First-principles data

Within PBEsol on r2SCAN geometries, the (110) generalized stacking fault at u = 0.5b (b = 1/2[1-11]) in a bcc W0.917Si0.083 random solid solution (no segregation) (remark: not checked against measurements) is found to have a generalized stacking-fault energy γ_GSF of 1522 mJ/m².
Within r2SCAN-D4//PBE0-D3(BJ), the gas-phase reaction GeCl4 + H2S → GeCl3(SH) + HCl (remark: not checked against measurements) is found to have a 298 K reaction enthalpy of 13.9 kJ/mol.
Within ωB97M-V//ωB97X-D3(BJ), MoCl5(NH2)⁻(g) → MoCl5(g) + NH2⁻(g) (remark: not checked against measurements; far from the other functionals) is found to have a dissociation energy D_0 of 5.22 eV.
Within r2SCAN ΔSCF, an O atom (neighbours In at 2.10 Å (which has 5 O), In at 2.25 Å (6 O), In at 2.25 Å (6 O), In at 2.30 Å (6 O)) in non-crystalline In2O3 (quenched structure 1, no defects) (remark: not checked against measurements; a learned potential made the glass) is found to have an O 1s core-level shift (CLS) from the mean O binding energy in the pristine film of -0.01 eV.
Interstitial calcium (Ca_i) in diamond cubic Si (space group Fd-3m) (charge +1, spin 1/2, about C3v symmetry, nucleus: Ca with 10 Si at 2.55 to 2.83 Å, part of the defect and with the most spin) was studied in HSE06 hybrid DFT (remark: probably depends on the cell's size), where its ⁴³Ca quadrupolar coupling constant CQ equals 0.34 MHz, its η equals 0.00, its ∫(ρ↑ − ρ↓) dV over the atom's Voronoi cell equals 0.072 electrons, its PAW-sphere s spin population of the atom equals 0.002 electrons and its d-orbital spin population in the atom's PAW sphere equals 0.047 electrons.
Within PBEsol + Boltzmann transport with electron-phonon scattering, InTaS2 (space group P-6m2) (remark: the same calculation in r2SCAN missed its lab check on Hall coefficients for a constant mean free path; so anisotropic that a polycrystal's value can lie far from the mean) is found to have an ordinary low-field Hall coefficient RH for B ∥ a at 295 K (negative for electrons) of 6.86 ×10⁻¹⁰ m³/C, a low-field ordinary Hall coefficient RH at 295 K for B ∥ c of 3.11 ×10⁻¹⁰ m³/C, an orientationally averaged weak-field ordinary Hall coefficient at 295 K of 5.61 ×10⁻¹⁰ m³/C and a Hall mobility μH limited by electron-phonon scattering (T = 295 K, from orientationally averaged quantities) of 15 cm²/(V s).
A vacancy of Hf next to a vacancy of O in HfZrO4 (space group Pc) (polar orthorhombic phase, Hf and Zr in alternate (001) planes, charge -1, spin 1/2, on the O site with 2 Hf and 1 Zr at a mean 2.11 Å, about C1 symmetry, nucleus: Zr with 7 O at 2.10 to 2.25 Å, 2.1 Å from the atom with the most spin) was studied in HSE06 hybrid DFT (remark: this charge is never the stable one; the isotropic part is numerically unsure by about 3 MHz; the isotropic part lacks core polarization), where its ⁹¹Zr Fermi contact term A_iso equals 10.5 MHz.
Within rev-vdW-DF2, the reaction BO* → B* + O* on Al/Ni-terminated NiAl(110) (remark: not checked against measurements) is found to have a ΔE of reaction with adsorbates at infinite separation of 0.68 eV.
Within ωB97M(2) with measured sublimation enthalpies, the reaction Ir(CH2CHCH2)3(g) + 51/2 H2O2(g) → Ir(s) + 9 CO2(g) + 33 H2O(g) (remark: the same calculation in ωB97M-V missed its lab check) is found to have a ΔH_rxn(298 K) of -85.50 eV.
Within PBE0-D3(BJ)//ωB97X-D3(BJ), the gas-phase dissociation POBr2 → PBr2 + O (remark: not checked against measurements) is found to have a bond dissociation energy at 0 K of 4.78 eV.
Fluorine interstitial migration in bcc W (path: the lowest for long-range travel) was studied in DFT (PBEsol) (remark: this method missed its lab check), where its ΔP_min, lowest principal value of the transition-state elastic dipole tensor less the orientational average of the ground-state one (P > 0 for expansion) equals -7.0 eV, its middle eigenvalue of ΔP = P_saddle − ⟨P_ground state⟩, with ⟨ ⟩ the average over orientations (positive for lattice expansion) equals 2.4 eV and its highest principal value of the activation elastic dipole tensor (saddle point minus orientation-averaged ground state, positive for expansion) equals 5.7 eV.
Within DFT-LDA, w-Ga0.75Sc0.25N:Al with Al at 16.7% of cation sites (zero stress, one Ga28Sc12Al8N48 special quasirandom structure (SQS)) (remark: the same calculation in HSE06 missed its lab check) is found to have a calculated band gap (counting any defect levels) of 2.9 eV.
Within rev-vdW-DF2, the RhAl(110) slab with one F atom substituted at the Al site 4.3 Å below its Al/Rh-terminated surface is found to have a height h of F above the top atoms of the bare surface of -4.39 Å, a distance of F from the ideal lattice position of 0.08 Å, a shortest F–Rh distance of 2.60 Å, a shortest F–Al distance of 2.88 Å, a QTAIM charge of F of -0.71 e and a largest host-lattice atomic displacement u_max of 0.10 Å.
H in an interstice of the coincidence-type interphase boundary between (110)-oriented tetragonal WSi2 and (0001)-oriented, Ta-terminated WC-type TaN (one impurity atom per 0.71 nm², near-coincidence match of 4:9 surface cells, in-plane rotation 0.2°, misfit accommodated by straining TaN 3.1% and 2.3%) was studied in r2SCAN meta-GGA (remark: not checked against measurements; an idealized interface, with no sites tried inside the TaN; the host has moments that may be an artifact; the conductor would break within itself first), where its free surface segregation energy, bulk WSi2 interstitial site → TaN fracture surface (negative when surface-bound) equals -3.04 eV.
The reaction Zn* + Cl* + HNMe2(g) → Zn(NMe2)* + HCl(g) at a top Zn atom (originally bonded to 4 Cl) on (100)-oriented δ-ZnCl2 surface (surface area of 1.82 nm² per cell) was studied in rev-vdW-DF2//r2SCAN+rVV10 (remark: not checked against measurements), where its reaction energy of the ligand's uptake equals 0.56 eV.
A Si dangling bond (backed by three Si, a model of the Pb1 centre) near the interface of interface between Si4O5N2 and Si(001) (1.0 Å into the Si from interface 2, total charge 0, reaction: Si-H + H2O → Si-OH + H2) was studied in r2SCAN + harmonic transition-state theory (remark: one path at one site in one model; the bonds that change differ from those named; only H's modes are counted; no tunnelling; not checked against measurements), where its H/D KIE for the forward step at 125 °C equals 4.2 and its H/D KIE for the forward step at 400 °C equals 2.5.
Within dielectric-dependent range-separated hybrid r2SCAN, the in-plane V_Te–V_Te complex in freestanding single-layer 2H-WTe2 (remark: such values missed their lab check) is found to have a (+1/0) CTL above the VBM of 0.13 eV, a (+1/0) CTL below the CBM of 1.77 eV, an ε(+1/0) − E_vac of -5.07 eV, a (0/-1) CTL above the VBM of 1.06 eV, a (0/-1) CTL below the CBM of 0.84 eV and an ε(0/-1) − E_vac of -4.14 eV.
Within RPBE//rev-vdW-DF2, the reaction CHCHO* → HCO* + CH* on Ru(10-15) (remark: not checked against measurements) is found to have a ΔE of reaction with adsorbates at infinite separation of -0.34 eV.
SiI4 on CsCl-structured RuSi(110), mixed Ru/Si termination was studied in r2SCAN+rVV10//rev-vdW-DF2 (remark: the same calculation in rev-vdW-DF2 missed its lab check on binding energies; a pose with a barely broken bond is lower; some starts fell apart, so it may be short-lived), where its harmonic Gibbs free energy of adsorption at 10 Pa and 200 °C equals -0.08 eV, its harmonic Gibbs free energy of adsorption at 10 Pa and 300 °C equals 0.18 eV and its harmonic Gibbs free energy of adsorption at 10 Pa and 400 °C equals 0.43 eV.
Within ωB97M-V//r2SCAN+rVV10, the reaction C4H12NSi* + H2 → C4H13NSi + H* at a full inhibitor layer of bis(dimethylamino)dimethylsilane (bound by SiMe2(NMe2)2 + H* → SiC4H12N* + C2H7N; 2.3 per nm²) on monoclinic ZrO2(-111), hydroxylated (4.5 bridging OH per nm²) (A = 1.33 nm² per cell) (remark: r2SCAN+rVV10 missed its lab check on layers' densities and losses; a higher saddle may lie on the way) is found to have an energy barrier with respect to the adsorbed state of 1.91 eV and a transition-state level, with the zero of energy at the separated reactants of 1.72 eV.
an isolated pair of neutral P and Pd atoms (lowest electronic state found) was studied in scalar-relativistic r2SCAN, where its energy gap between the two lowest electronic configurations found at 0.25 Å equals 0.12 eV, its energy gap between the two lowest electronic configurations found at 0.3 Å equals 0.41 eV, its energy gap between the two lowest electronic configurations found at 0.35 Å equals 0.38 eV, its energy gap between the two lowest electronic configurations found at 0.4 Å equals 0.34 eV, its energy gap between the two lowest electronic configurations found at 0.45 Å equals 0.49 eV and its energy gap between the two lowest electronic configurations found at 0.8 Å equals 0.88 eV.
An O atom (neighbours Ga at 1.81 Å (which has 4 O), Ga at 1.81 Å (4 O); 2.89 Å from the defect) at an O vacancy (charge 0; the missing O was bonded to 3 Ga; nearest metals Ga at 1.4 Å, Ga at 1.5 Å, Ga at 2.3 Å, Ga at 3.2 Å and Ga at 3.6 Å) in non-crystalline Ga2O3 (broadening width 1 eV, energies corrected to reproduce the experimental peak in ZnO) was studied in r2SCAN with half a core hole (remark: such values missed their lab check; a learned potential made the glass), where its rising-edge energy at 0.25 Mb in the O K-edge absorption spectrum equals 532.11 eV, its centroid energy of the O K-edge absorption spectrum between 528 and 548 eV equals 538.60 eV, its O K-edge XAS peak position (1st of 2 peaks) equals 536.4 eV and its energy position of oxygen K-edge XANES peak 2 of 2 equals 546.7 eV.
Within HSE06 on r2SCAN geometries, an O atom (bonded to 1 In and 2 Ga; 2.87 Å from the defect) at an O vacancy (charge +2; the missing O was bonded to 3 Ga; nearest metals Ga at 1.7 Å, Ga at 2.1 Å, Ga at 2.2 Å, Ga at 2.4 Å and Ga at 3.2 Å) in non-crystalline In-Ga oxide of metal composition In:Ga = 1:5 (remark: such values missed their lab check; a learned potential made the glass) is found to have a ¹⁷O C_Q of 5.97 MHz.
the gas-phase dissociative electron attachment e⁻ + HfBr(NMe2)3 → HfBr(NMe2)2 + NMe2⁻ was studied in r2SCAN-D4//ωB97X-D3(BJ) (remark: not checked against measurements), where its thermodynamic threshold (T = 0 K) equals 3.59 eV.
the gas-phase dissociative electron attachment e⁻ + GeMe3(OMe) → GeMe2(OMe)⁻ + CH3 was studied in PBE0-D3(BJ)//ωB97X-D3(BJ) (remark: not checked against measurements), where its thermodynamic threshold (T = 0 K) equals 1.88 eV.
Within r2SCAN+SOC + Boltzmann transport with a constant mean free path, hexagonal ZrRuP (after r2SCAN structural relaxation) (remark: not checked against measurements) is found to have a Δρ⊥/ρ0 (orbital, averaged over three axes, Bλ = 100 T·nm) of 2.5 %, a Δρ⊥/ρ0 (orbital, averaged over three axes, Bλ = 1000 T·nm) of 56 %, an orbital Δρ/ρ (B ∥ I, three-axis average, Bℓ = 100 T nm) of 1.2 % and an orbital Δρ/ρ (B ∥ I, three-axis average, Bℓ = 1000 T nm) of 26 %.
CH2CHC adsorbed on Si-terminated NiSi2(111) was studied in rev-vdW-DF2 (remark: this method missed its lab check), where its formation energy relative to CH4(g) and H2(g) equals 3.65 eV.
Ir substituting for Ni in amorphous Ni50Zr50 (arithmetic mean over sites) was studied in r2SCAN meta-GGA (remark: this method missed its lab check; a learned potential made the glass; only 2 sites gave a value; sites were chosen for an easy hop of the host's atom), where its activation energy of the vacancy hop relative to that of Ni itself (difference in barriers minus vacancy binding) equals -0.10 eV.
Mo(CO)6 adsorbed on a full inhibitor layer of 2,2,6,6-tetramethyl-3,5-heptanedione (enol) (bound by Hthd + NH2* → C11H19O2* + NH3; 1.7 per nm²), less one molecule per cell, on amorphous Si3N4 with 4.3 NH2 and 4.3 NH per nm² (1.16 nm² cell) was studied in HSE06-D3(BJ)//r2SCAN+rVV10 (remark: not checked against measurements; one patch of a glass that a learned potential made; the reference layer relaxed to a lower form; the slab has a lower form), where its adsorption energy of the intact molecule, negative when bound equals -0.75 eV.
Within ωB97M-V//ωB97X-D3(BJ), gaseous Ga(NEt2)3 (name: tris(diethylamido)gallium) is found to have an E(cation//cation) − E(cation//neutral) of -0.50 eV.
Within BEEF-vdW on rescaled rev-vdW-DF2 geometries, Ga in place of one Ir atom 3.5 Å below the Si-terminated IrSi(011) surface (axes b < a < c) (remark: the same calculation in rev-vdW-DF2 missed its lab check on pure metals; a whole plane shifted sideways, so it may depend on the slab's size) is found to have a substitution energy of Ga for Ir (Ga referenced to gas-phase GaH3 minus 3/2 H2, Ir to solid Ir) of -0.11 eV.
The band of the Hf-Cl stretch of Cl bonded to Hf (one mode per cell) at the reacting site after the step Hf-O-H* + HfCl4 → Hf-O-HfCl3* + HCl (earlier: HfCl4 binds at O-H and loses Cl as HCl, then H2O replaces the grafted group's Cl with OH, releasing HCl (three times)) on α-cristobalite SiO2(101) with 4.9 single silanols per nm² (1.6 nm² cell) was studied in DFT (PBEsol) (remark: not checked against measurements; the product may have lower forms; less sure, as it couples to atoms that were held), where its absolute IR intensity A per cell (E-field perpendicular to the surface) equals 0.4 km/mol.